Computed values

| Formula | Space group | System | Functional | Remark | Result |
|---|---|---|---|---|---|
| Cr2FePt9 | P4/mmm | - | PET-OMat-S (machine-learned potential) | - | average volume per atom 14.9 Å^3/atom |
| Cd2Pb3S3Se2 | Imm2 | - | PBEsol | doubtful: the gap is so narrow that the bands may be inverted | directionally averaged hole effective mass (harmonic mean) 0.269 m0 |
| IrSbTe | P213 | +1% biaxial strain in the (111) plane | HSE06 | - | calculated bandgap 1.23 eV |
| MgHg2Be2Te5 | Imm2 | - | HSE06 | - | ρ_calc 6.098 g/cm^3; average nearest-neighbor distance ⟨d_NN⟩ 2.647 Å; lattice parameter a 4.301 Å; cell parameter along the b axis 4.316 Å; length of lattice vector c 31.73 Å; ⟨d⟩ from the Be site to its 4 NNs 2.519 Å |